{"compound": "La5YO6Te3", "space_group": "Imm2", "method": "r2SCAN+rVV10", "net spin moment [μB/atom]": 0.00}
{"compound": "Th2Mn6CoNiP24", "space_group": "No. 148", "method": "r²SCAN", "net spin moment [μB/atom]": 0.09}
{"compound": "XeF2", "space_group": "No. 194", "method": "HSE06+D3", "net spin moment [μB/atom]": 0.00}
{"compound": "SrThP2", "space_group": "I41/amd", "method": "r2SCAN+rVV10", "net spin moment [μB/atom]": 0.00}
{"compound": "SrPb2Ge2O7", "space_group": "No. 167", "method": "r²SCAN", "net spin moment [μB/atom]": 0.00}
{"compound": "Y2Tc3Si", "space_group": "No. 194", "method": "r2SCAN+rVV10", "net spin moment [μB/atom]": 0.00}
{"compound": "FeCoPt", "space_group": "No. 107", "method": "r²SCAN", "net spin moment [μB/atom]": 1.81}
{"compound": "Sr6Mn5O16", "space_group": "No. 64", "method": "r2SCAN+U", "net spin moment [μB/atom]": 0.00}
{"compound": "Ti4GeB2N2", "space_group": "P-6m2", "method": "r²SCAN", "net spin moment [μB/atom]": 0.00}
{"compound": "CaMnNH", "space_group": "No. 11", "method": "r²SCAN", "net spin moment [μB/atom]": 0.00}
{"compound": "NiB4O7", "space_group": "No. 40", "method": "r2SCAN+U", "net spin moment [μB/atom]": 0.00}
{"compound": "chalcostibite-type CuSbSe2", "method": "r2SCAN+rVV10", "net spin moment [μB/atom]": 0.00}
{"compound": "ZrNb5C5", "space_group": "No. 12", "method": "r²SCAN", "net spin moment [μB/atom]": 0.00}
{"compound": "chalcopyrite Ga0.5Al0.5As", "space_group": "No. 122", "method": "HSE06", "net spin moment [μB/atom]": 0.00}
{"compound": "Rb2KCd7TlIn3Sb13", "space_group": "Cm", "method": "r2SCAN+rVV10", "net spin moment [μB/atom]": 0.00}
{"compound": "GaAlO3", "space_group": "No. 161", "method": "r²SCAN", "net spin moment [μB/atom]": 0.00}